With r2SCAN, we obtain for a Zn atom (bonded to 4 O; 3.53 Å from the defect) at interstitial H (charge -1; as H on metal; nearest metals In at 1.8 Å, Zn at 2.7 Å, In at 2.8 Å, Zn at 2.9 Å and Zn at 2.9 Å) in a-In-Zn-O (cation ratio In:Zn = 1:5) (remark: such values missed their lab check; a learned potential made the glass; usually not the lowest form at this charge; includes a lasting rearrangement of the glass) a ⁶⁷Zn quadrupolar coupling constant C_Q of 10.7 MHz and a η (EFG) of 0.49.